VPO5 in P42/mbc, +2% uniaxial strain along [001], other dimensions held; DFT (r2SCAN); mean nearest-neighbour distance 1.540 Å; distance from vanadium to the closest atom in its first coordination shell 1.560 Å; distance from vanadium to the furthest atom in its first coordination sphere 1.560 Å
tetragonal erbium cobalt carbide (ErCoC) in No. 131; DFT-PBEsol (remark: doubtful); mean density of states in a window of roughly ±0.2 eV centred on E_F 1.919 states/eV per atom; degree of spin polarisation around E_F -75.83 %
chalcopyrite ZnSiP2 in I-42d, +0.8% biaxial strain in the (001) plane; hybrid DFT (HSE06); calculated energy gap 1.92 eV; vs measured: unstrained ZnSiP2 (chalcopyrite, I-42d): band gap 2.07 eV (pseudodirect)
tetragonal ordered LaYO2I1.5Br0.5 in No. 107; MACE-MPA-0+D3(BJ) (machine-learned potential); polycrystalline shear modulus in the Voigt-Reuss-Hill approximation 24.67 GPa; Young's modulus (Voigt–Reuss–Hill average) 59.50 GPa; elastic stiffness constant C11 121.2 GPa; elastic stiffness constant C12 31.53 GPa; elastic stiffness constant C13 18.21 GPa; elastic stiffness constant C33 23.25 GPa
trigonal rubidium aluminum bismuth hydride (RbAlBiH) in No. 156; SG4 (remark: without LO-TO splitting); ω_max(Γ) 1565 1/cm
orthorhombic indium gallium aluminum nitride (InGaAlN3) in No. 24; DFT-PBEsol; hole conductivity effective mass (directional harmonic mean) 0.391 m_0
tetragonal intermetallic ZrVCu2Pb4 in No. 99; PET-OMat-S (machine-learned potential); volume per atom 21.7 Å^3/atom
rhombohedral scandium tungsten oxide (Sc6WO12) in No. 148; hybrid DFT (HSE06); calculated minimum vertical band gap 4.753 eV
trigonal intermetallic RhSn4 in No. 152, +2% biaxial strain in the (11-20) plane; hybrid DFT (HSE06); volume per atom 23.6 Å^3/atom
Sb4N6O in Pnnm; DFT (r2SCAN); E_form 0.63 eV per atom
orthorhombic intermetallic MoRu3 in No. 25, +2% uniaxial strain along [010]; DFT-PBEsol; calculated energy gap 0.00 eV
Pb5CdS3Te3 in P3m1; GW (G0W0@r2SCAN); calculated minimum vertical band gap 0.744 eV; median photon energy of the optical transitions 2.869 eV
rhombohedral magnesium lanthanum hafnium oxide (MgLa2HfO6) in No. 148; DFT (LDA); calculated energy gap 4.45 eV
tetragonal strontium magnesium zinc silicide (SrMgZnSi2) in No. 119; DFT-PBEsol; mean density of states in a window of roughly ±0.4 eV centred on E_F 0.297 states/eV per atom
orthorhombic C3Te2 in No. 64, at 2 GPa; optPBE-vdW; volume per atom 22.6 Å^3/atom
KCuBi2O2S2 in P-4m2; rev-vdW-DF2; E_form -0.73 eV per atom